Crystal	System	Theory	Remark	Electric quadrupole coupling constant C_Q of the O-17 nucleus [MHz]
InGaZnO4 in a low-density amorphous state at 4.75 g/cm³	O atom (bonded to 1 In and 3 Ga; 3.70 Å from the defect) at an O vacancy (charge +2; the missing O was bonded to 1 In, 1 Ga and 2 Zn; nearest metals Zn at 2.0 Å, Ga at 2.1 Å, Zn at 2.1 Å, In at 2.9 Å and Zn at 3.1 Å)	LAK on r2SCAN geometries	such values missed their lab check; a learned potential made the glass	2.90